Simulation summary

Within HSEsol, monoclinic HfVSnS6 (Cm, No. 8) is found to have a maximum atom-resolved spin moment of 1.093 μ_B.

The (001) surface of CaRu4Sn6 (I-42m) (14.7 Å film) was studied in LDA (remark: doubtful: it includes the strain energy of another functional's geometry), where its surface energy equals 1.66 J m⁻².

A zirconium atom occupying a scandium lattice site (Zr_Sc) in trigonal Sc2TiB6 (P-31m, No. 162) (substituted fraction x = 1/12) was studied in HSE06, where its ΔE_sub equals -0.59 eV.

Within BLYP, a nickel atom occupying a platinum lattice site (Ni_Pt) (4-fold site) in orthorhombic Y2Pt3ZnGa4 (C222, No. 21) (substituted fraction x = 1/9) is found to have an average DOS within approximately ±0.4 eV of the Fermi level of 0.505 states/eV per atom.

A neutral vacant nitrogen site (Va_N) in a sheet of GaBNP (supercell of 32 atoms) was studied in PBEsol+D3 (remark: doubtful), where its CBM depth below vacuum equals 3.91 eV.

A film, in (10-10) orientation, of Y2RhGa3 (~14 Å thick, indexed on the ordered crystal's axes) was studied in HSE06, where its computed band gap E_g equals 0.00 eV.

Within r2SCAN, a neutral vacant hafnium site (Va_Hf) (site 2 of 2) in trigonal HfTaNbN3 (P3m1, No. 156) (supercell of 48 atoms) is found to have an average DOS within approximately ±0.4 eV of the Fermi level of 0.251 states/eV per atom.

Within HSE06, an aluminum atom occupying a germanium lattice site (Al_Ge) (site 5 of 5) in triclinic ordered Sn0.375Ge0.625Se0.125Te0.875 (P1, No. 1) (substituted fraction x = 1/10) is found to have a computed E_gap (HOMO-LUMO) of 0.000 eV.